Calculated properties

Q: What does a mean-field microkinetic model on r²SCAN+rVV10//rev-vdW-DF2 (worse than guessing on published processes) give for thermal ALD of Cu on Cu(111) from Cu(P(CH3)3)(acac), then H2O (doses: 10 Pa for 2 s then 100 Pa for 10 s, with 5 s purges, acac: acetylacetonate) (remark: this model missed its lab check; the model has no sink for the precursor's carbon, so any that stays limits growth; saturation is unsure, as dense layers rebuild the surface; self-limited growth, with solid C favoured; growth that counts as self-limited may still rise with the dose)?
A: The net growth per cycle of copper at a deposition temperature of 400 °C is 4.0 atoms/nm².

Task: estimate the transition-state theory on HSE06-D3(BJ)//r²SCAN+rVV10 result for the etch step (*N)2(*NH)SiF + HF(g) + NH3(g) → (*N)(*NH)SiF2 + *NH + NH3(g) (HF breaking the Si-N back bond (to *N), with NH3 as the proton's relay) on β-Si3N4(0001) with 6.0 NH2 and 6.0 NH per nm² (1.50 nm² cell) (remark: r2SCAN+rVV10 missed its lab check on barriers; a higher saddle may lie on the way; the saddle covers only a later part of the step).
Answer: log10 of the first-order rate constant in s⁻¹ for reaction of the adsorbed reactant at 25 °C -10.1, log10 of the first-order rate constant in s⁻¹ for reaction of the adsorbed reactant at 250 °C -0.3 and log10 of the first-order rate constant in s⁻¹ for reaction of the adsorbed reactant at 600 °C 4.9

Task: estimate the r2SCAN result for the (Hf_Y + V_Y) complex in cubic Y2O3 (ground-state configuration along the migration path) (remark: a rival form or path lies close; not checked against measurements).
Answer: lowest principal value of the force dipole tensor at defect charge q = -2, Fermi level at the top of the valence band (positive when it dilates the crystal) -3.8 eV, median eigenvalue of Pij for q = -2 and EF = Ev (positive = lattice expansion) 0.6 eV and P_max(q = -2, EF = E_VBM), largest eigenvalue of the elastic dipole tensor (positive = expansion) 8.8 eV

Task: estimate the PBEsol on HSE06 geometries result for the (Cl_O + Mg_Ga) complex in monoclinic Ga2O3 (charge +1, spin 1/2, on the O site with 3 Ga at a mean 1.91 Å and the Ga site with 6 O at a mean 2.00 Å, about C1 symmetry, nucleus: O with 3 Ga at 1.84 to 1.95 Å, 3.08 Å from the atom with the most spin).
Answer: isotropic ¹⁷O hyperfine constant A_iso -3.51 MHz, A_dip(¹⁷O) (A∥ = A_iso + 2A_dip) -8.25 MHz, ¹⁷O quadrupole coupling constant 4.03 MHz and net spin within the atom's Voronoi cell 0.052 electrons